First-principles data

Crystal	Symmetry	Case	Functional	Remark	Principal ¹¹⁵In hyperfine value (smallest in size) [MHz]	Principal ¹¹⁵In hyperfine value (middle in size) [MHz]	Principal ¹¹⁵In hyperfine value (largest in size) [MHz]
InGaZnO4	P2/m	antisite zinc on the indium sublattice (Zn_In), Ga and Zn ordered in rows, charge +1, spin 1, on the In site with 6 O at a mean 2.19 Å, about Cs symmetry, nucleus: In with 6 O at 2.15 to 2.24 Å, 2.24 Å from the atom with the most spin, mean of 2 alike	HSE06	the isotropic part lacks core polarization	-28.2	-28.4	-30.2
bixbyite In2O3	Ia-3	vacancy of In, charge +1, spin 1, on the In site with 6 O at a mean 2.19 Å, about C1 symmetry, nucleus: In with 6 O at 2.11 to 2.23 Å, 2.18 Å from the atom with the most spin	HSE06	a lower, rearranged state exists; the state is in doubt; the isotropic part lacks core polarization	-40.8	-41.9	-44.2
wurtzite ZnO	P63mc	indium-vacancy pair (In_Zn–V_Zn), charge +1, spin 1, about Cs symmetry, nucleus: In with 4 O at 1.99 to 2.14 Å, part of the defect, 4.57 Å from the atom with the most spin	HSE06	the isotropic part lacks core polarization	-5.35	-5.70	-5.77
zinc-blende InP	F-43m	vacancy of In next to a vacancy of P, charge +1, spin 1/2, about Cs symmetry, nucleus: In with 4 P at 2.56 Å, 4.8 Å from the atom with the most spin	HSE06	the isotropic part lacks core polarization	-14.3	-14.4	-15.4
diamond cubic Si	Fd-3m	indium-iron pair (In_Si–Fe_i), charge +1, spin 2, about Cs symmetry, nucleus: In with 4 Si at 2.50 to 2.65 Å and 1 Fe at 2.77 Å, part of the defect, 2.77 Å from the atom with the most spin	HSE06	the isotropic part lacks core polarization	-20.1	26.5	-28.6